[ωB97X-V] transition state for the gas-phase silylation reaction MoBr4 + SiHCl3 → Mo(SiCl3)Br3 + HBr, along the triplet reaction coordinate: length of the breaking Mo–Br bond = 2.67 Å, Mo–Br Mayer BO (bond being broken) = 0.72, length of the breaking H–Si bond = 1.86 Å, H–Si Mayer BO (bond being broken) = 0.23, length of the forming Mo–Si bond = 2.71 Å, MBO(Mo···Si) for the bond being formed = 0.68